Formula  System  Theory  Remark  Result
H₂S on a Si(100)-(2×1) slab whose dimers each hold one NH₂ and one H, with all NH₂ on the same side of the row  associative (non-dissociative) adsorption at 0.85 nm⁻²  r2SCAN+rVV10  -  shortest H···N hydrogen-bond distance (adsorbate S-H donor) 2.03 angstrom; largest S-H bond length change upon adsorption 0.028 angstrom
ZrCp2Cl2 adsorbed on hydroxylated α-Al2O3(0001), with 15.3 bridging OH per nm²  associative (non-dissociative) adsorption at 0.73 nm⁻²  r2SCAN+rVV10  -  d_min(H···Cl) for O-H···Cl hydrogen bonds donated by the surface 2.33 angstrom; largest Zr-Cl bond length change upon adsorption 0.039 angstrom; largest Zr-C bond length change upon adsorption -0.033 angstrom; largest C-C bond length change, adsorbed minus free molecule 0.014 angstrom
tBuOH adsorbed on β-Si3N4(0001) with 6.0 NH2 and 6.0 NH per nm²  associative (non-dissociative) adsorption at 0.67 nm⁻²  r2SCAN+rVV10  -  shortest H···N hydrogen-bond distance (adsorbate O-H donor) 1.79 angstrom; largest O-H bond length change upon adsorption 0.035 angstrom
HCOOH adsorbed on amorphous SiO₂ with 2.1 OSiMe3 and 2.1 OH per nm²  associative (non-dissociative) adsorption at 0.69 nm⁻²  r2SCAN+rVV10  distant slab atoms move, so it may depend on the cell's size; one small patch, and a learned potential made the glass; the surface is metastable, as it has a lower form; at best metastable, as a reacted form is lower in r2SCAN+rVV10  O-H(surf)···O hydrogen bond length (shortest, H···O) 1.78 angstrom; largest C-O bond length change upon adsorption -0.024 angstrom; largest O-H bond length change upon adsorption 0.014 angstrom; largest C-H bond length change upon adsorption -0.002 angstrom
HF on an amorphous Ta₂O₅ film surface with [OH] = 4.7 nm⁻²  associative (non-dissociative) adsorption at 0.79 nm⁻²  r2SCAN+rVV10  one small patch, and a learned potential made the glass; the surface is metastable, as it has a lower form  shortest H···O hydrogen-bond distance (adsorbate F-H donor) 1.43 angstrom; largest F-H bond length change upon adsorption 0.085 angstrom
HfCp(NMe2)3 adsorbed on hydroxylated monoclinic HfO2(-111), with 2.3 terminal OH, 2.3 bridging OH and 2.3 H2O per nm²  associative (non-dissociative) adsorption at 0.76 nm⁻²  r2SCAN+rVV10  -  d_min(H···N) for O-H···N hydrogen bonds donated by the surface 1.76 angstrom; largest Hf-C bond length change upon adsorption -0.044 angstrom; largest Hf-N bond length change upon adsorption 0.044 angstrom; largest C-N bond length change upon adsorption 0.017 angstrom
MeSH adsorbed on TiN(111), with a full layer of O in the places of the next N, and H on one O in three  associative (non-dissociative) adsorption at 1.08 nm⁻²  r2SCAN+rVV10  an idealized termination  d_min(H···S) for O-H···S hydrogen bonds donated by the surface 2.15 angstrom; largest S-H bond length change upon adsorption 0.008 angstrom; largest S-C bond length change upon adsorption 0.005 angstrom; largest C-H bond length change upon adsorption 0.002 angstrom
EtI adsorbed on amorphous Si2N2O with 1.7 NH2, 3.4 OH and 3.4 NH per nm²  associative (non-dissociative) adsorption at 0.85 nm⁻²  r2SCAN+rVV10  one small patch, and a learned potential made the glass; the surface is metastable, as it has a lower form  d_min(H···I) for N-H···I hydrogen bonds donated by the surface 2.79 angstrom; largest I-C bond length change upon adsorption 0.012 angstrom; largest C-H bond length change upon adsorption 0.002 angstrom; largest C-C bond length change, adsorbed minus free molecule 0.001 angstrom